Calculated properties

Task: estimate the r2SCAN+U result for MnCo2ZnO4 [Pm].
Answer: largest atomic moment 3.98 μB, magnetisation 0.12 T and lead of parallel spins over the best other order -84 meV per magnetic atom

Q: What does r2SCAN give for V4Pt5Ge5 [I-4]?
A: The net magnetic moment is 0.0 μB/atom.

Q: What does PBEsol+DMFT at 600 K with a fixed double counting give for Pd13Co2Ti5 [P4/mmm] (double counting: fixed, bands: pbesol, kelvin: 600)?
A: The magnetic ions' share of the states at the poorer edge of the gap by DMFT, taken as 0 if there is no gap or a wide band sets it is 0.00 %.

Task: estimate the r2SCAN result for ZnPtSi [F-43m].
Answer: bulk modulus 153 GPa

Task: estimate the r2SCAN+DMFT at 600 K, paramagnetic result for MnMgN2 [Pnma] (double counting: following, bands: r2scan, kelvin: 600).
Answer: paramagnet's gap by DMFT 0.0 eV, lasting local moment by DMFT 2.64 μB and instantaneous local moment by DMFT 3 μB

Task: estimate the r2SCAN result for SnIn3GeSbAs2 [R3m].
Answer: density 5.54 g/cm³, energy above competing phases 40 meV/atom, cohesive energy 3.04 eV/atom and states at Fermi level 0.02 per eV per atom

Q: What does r2SCAN give for Y2Ti3B2 [P63/mmc]?
A: The density is 4.74 g/cm³, the energy above competing phases is 290 meV/atom, the cohesive energy is 5.17 eV/atom and the states at Fermi level is 0.61 per eV per atom.

Q: What does r2SCAN+U give for Cd3CuO4 [Pm]?
A: The density is 6.65 g/cm³ and the energy above competing phases is 144 meV/atom.

Q: What does r2SCAN give for ordered Sc0.5Ga0.5N [Pmn21]?
A: The density is 5.17 g/cm³, the energy above competing phases is 50 meV/atom and the cohesive energy is 5.48 eV/atom.

Q: What does r2SCAN+DMFT at 600 K with a fixed double counting, paramagnetic give for AlMn4Ti3H [Pmmm] (double counting: fixed, bands: r2scan, kelvin: 600)?
A: The paramagnet's gap by DMFT is 0.0 eV, the paramagnet's largest lasting local moment along one axis by DMFT is 1.14 μB and the largest instantaneous local moment along one axis by DMFT is 2.25 μB.

Task: estimate the r2SCAN+rVV10 result for Hf2CO2 [Pmn21].
Answer: calculated band gap 0.0 eV

Task: estimate the r2SCAN result for Ga2InHf [Cmcm].
Answer: formation energy -0.4 eV/atom